## LaYTa$_{2}$O$_{8}$ (C2)
MACE-MPA-0+D3(BJ) (machine-learned potential) results
bulk modulus: 148 GPa

## ordered MoSe$_{0.5}$Te$_{1.5}$ (P2$_{1}$/m)
rev-vdW-DF2 results
bulk modulus: 41 GPa

## CaPbTi2O5S (Amm2)
SevenNet-0 (machine-learned potential) results
remark: doubtful: the cell is unstable against strain in DFT
bulk modulus: 82 GPa

## CoCu (P6$_{3}$/mmc)
PET-OMat-S (machine-learned potential) results
bulk modulus: 170 GPa

## Ti3Co3GeSi2 (P-62m)
PET-OMat-S (machine-learned potential) results
bulk modulus: 171 GPa

## BaCa3F4Cl4 (I4mm)
DFT (r2SCAN) results
bulk modulus: 49 GPa

## ordered WS$_{1.5}$Te$_{0.5}$ (Pmn2$_{1}$)
PBE+D3(BJ) results
bulk modulus: 59 GPa

## ordered Cd$_{0.5}$Zn$_{0.5}$O (Cmmm)
DFT (PBE) results
bulk modulus: 101 GPa

## ordered Ba$_{0.5}$Sr$_{0.5}$Cd$_{2}$P$_{2}$ (C2/m)
DFT (PBEsol) results
bulk modulus: 59 GPa

## YGe$_{2}$TaO$_{8}$ (I$\bar{4}$)
SevenNet-0 (machine-learned potential) results
bulk modulus: 194 GPa

## ordered In$_{0.5}$Al$_{0.5}$Te (P$\bar{6}$m2)
MACE-MPA-0+D3(BJ) (machine-learned potential) results
bulk modulus: 24 GPa

## ordered W$_{0.5}$Mo$_{0.5}$Si$_{2}$ (P2$_{1}$/m)
DFT (PBE) results
bulk modulus: 212 GPa

## ordered In$_{0.5}$GaAl$_{0.5}$O$_{3}$ (Cm)
MACE-MPA-0 (machine-learned potential) results
bulk modulus: 141 GPa

## CdHgZn2SeS3 (Pm)
DFT (PBEsol) results
bulk modulus: 63 GPa

## ordered ZnS$_{0.6}$Se$_{0.2}$Te$_{0.2}$ (Imm2)
Stillinger-Weber (force field) results
bulk modulus: 87 GPa

## ordered ZnSe$_{0.2}$Te$_{0.8}$ (R3m)
Stillinger-Weber (force field) results
bulk modulus: 61 GPa

## TiPdSi2 (Pmc21)
PET-OMAD-S (machine-learned potential) results
bulk modulus: 146 GPa

## Si3Ge2Sn (P3m1)
DFT (PBE) results
bulk modulus: 65 GPa

## CuAu-ordered InGaSb2 (P-4m2)
PET-MAD-S 1.6 (machine-learned potential) results
bulk modulus: 44 GPa

## SbTaO4 (Pc)
DFT (PBEsol) results
bulk modulus: 68 GPa

## TlGaGe$_{2}$Te$_{2}$ (R3m)
DFT-LDA results
bulk modulus: 33 GPa

## Zr$_{3}$CN (R$\bar{3}$)
DFT (PBEsol) results
bulk modulus: 198 GPa

## magnesium hafnate (R$\bar{3}$)
DFT (PBE) results
bulk modulus: 150 GPa

## ordered SrHf$_{0.5}$Ti$_{0.5}$O$_{3}$ (Fm$\bar{3}$m)
DFT (PBEsol) results
bulk modulus: 181 GPa

## elemental ruthenium (Fm$\bar{3}$m)
DFT (PBEsol) results
bulk modulus: 343 GPa
lab value: Ru (P63/mmc): bulk modulus = 316 GPa

## InGaO3 (R3c)
DFT (PBEsol) results
bulk modulus: 176 GPa

## chalcopyrite BeGeAs$_{2}$
DFT (PBE) results
bulk modulus: 69 GPa

## RuCoGeSi (P2$_{1}$)
SevenNet-l3i5 (machine-learned potential) results
bulk modulus: 190 GPa

## TaZrNb$_{2}$W$_{2}$ (Pmma)
MACE-MPA-0 (machine-learned potential) results
bulk modulus: 185 GPa

## CdGeBi$_{2}$ (P$\bar{4}$m2)
DFT-LDA results
bulk modulus: 48 GPa

## Cd3ZnTeSe3 (R3m)
PET-OMAD-S (machine-learned potential) results
bulk modulus: 50 GPa

## ordered MgSn$_{0.5}$Si$_{0.5}$N$_{2}$ (I$\bar{4}$)
PET-OMat-S (machine-learned potential) results
bulk modulus: 141 GPa